Calculated properties

When Mg5MnSb4 (space group P3m1) is calculated with r2SCAN+rVV10 shifted to the HSE06 gap, the refractive index at 589 nm (E ⊥ c) is 4.28 and the index of refraction for c-polarized light (589 nm) is 5.10.
We ran r2SCAN on BaCu3Sb2 (space group C2/m) (remark: elastically unstable) and found that its crystallographic density Dx is 7.06 g/cm³.
When V5O6(BO3) (space group Cmc21) is calculated with r2SCAN+U shifted to the HSE06 gap, the refractive index along the a axis at 589 nm is 2.15, the refractive index along the b axis at 589 nm is 2.14 and the index of refraction for c-polarized light (589 nm) is 2.07.
We ran r2SCAN on Ba3(BO3)2 (space group Pnnm) and found that its per-atom electron population of the occupied Ba(5p) states is 5.9, its occupied Ba 5p band center relative to the valence band maximum is -11.00 eV, its per-atom electron population of the occupied B(2p) states is 1.1, its occupied B 2p band center relative to the valence band maximum is -3.86 eV, its per-atom electron population of the occupied O(2p) states is 5.2 and its occupied O 2p band center relative to the valence band maximum is -2.31 eV.
When Cd2ZnS3 (space group Imm2) is calculated with GW (G0W0@r2SCAN), the calculated direct band gap is 2.58 eV, the QP weight at the VBM is 0.77, the QP renormalization factor Z_CBM is 0.81, the calculated band-gap energy (incl. SOC) is 2.57 eV and the calculated lowest direct bandgap including spin-orbit interaction is 2.57 eV.
We ran r2SCAN on CaCs2O6P2 (space group R-3m, #166) and found that its basal-plane hole effective mass is 2.8 m_0 and its mh* (∥ c) is 0.91 m_0.
We ran r2SCAN+rVV10 on MnSTe (space group P2/m, #10) and found that its calculated band-gap energy (incl. SOC) is 0.00 eV.
When Ag2InSc8 (space group C2/m, #12) is calculated with r2SCAN, the stiffness matrix element C11 is 99.2 GPa, the stiffness matrix element C12 is 40.3 GPa, the stiffness matrix element C13 is 52.4 GPa, the stiffness matrix element C22 is 98.6 GPa, the stiffness matrix element C23 is 48.5 GPa and the stiffness matrix element C33 is 118 GPa.